DFT results

[HSEsol] orthorhombic Ca2PdH4 (calcium palladium hydride) (No. 62): static k value = 15
[r2SCAN+U, with HSE06's ε∞] trigonal Ca2VO3 (calcium vanadium oxide) (No. 164): static k value = 11
[r²SCAN] trigonal MgZn2N2 (magnesium zinc nitride) (No. 164): static k value = 32
[HSEsol] wurtzite MgTe (No. 186): static k value = 7 [experiment: static permittivity = 6.1 (β, wurtzite)]
[r2SCAN+U, with HSE06's ε∞] CoAs2O6 (P-31m): static k value = 10
[r²SCAN] monoclinic Al2Ge2O7 (No. 15): static k value = 7
[r2SCAN, with HSE06's ε∞] CdMnSn2O6 (R3): static k value = 12
[HSE] tetragonal Cu2GaBS4 (No. 82): static k value = 8
[HSE] tetragonal SrCu2O2 (strontium copper oxide) (No. 141): static k value = 14
[r2SCANh] tetragonal Dy2Mo3O12 (dysprosium molybdenum oxide) (No. 113): static k value = 8
[r²SCAN] inverse spinel MgGa2O4 (No. 91): static k value = 10 [experiment: MgGa2O4 (spinel, Fd-3m): static permittivity = 9.3 (maximum value among ceramics)]
[r²SCAN] monoclinic CaAl2O4 (calcium aluminum oxide) (No. 14): static k value = 9
[HSEsol] CuAu-ordered Ga2SbAs (P-4m2): static k value = 14
[r2SCAN0] monoclinic Al9Si2O16(BO3) (No. 8): static k value = 6
[r2SCANh] MgHgO2 (R-3m): static k value = 8
[r2SCAN, with HSE06's ε∞] monoclinic Ca2ScRuO6 (calcium scandium ruthenium oxide) (No. 14): static k value = 25
[r2SCANh] tetragonal Zn2SnS4 (zinc tin sulfide) (No. 82): static k value = 9
[HSE] triclinic LaNbO3(TeO3) (No. 2): static k value = 16
[r2SCANh] orthorhombic KHgP3O9 (No. 19): static k value = 6
[r²SCAN] monoclinic Rb2Zn2O3 (rubidium zinc oxide) (No. 14): static k value = 11
[r2SCAN+U] orthorhombic Ba2MgTiO5 (barium magnesium titanium oxide) (No. 46): static k value = 18
[r2SCAN, with HSE06's ε∞] monoclinic CuMg2V2O8 (copper magnesium vanadium oxide) (No. 14): static k value = 9
[r2SCAN+U, with HSE06's ε∞] rhombohedral AlVO3 (aluminum vanadium oxide) (No. 148): static k value = 16
[r2SCAN+rVV10] rhombohedral ordered Bi2Te2.5S0.5 (No. 166): static k value = 70